r²SCAN gives Pd2HfGa (Pmmn) a CIELAB lightness L* of 76, an a* of 0.00, a CIELAB b* of 2 and a chroma C* of 2.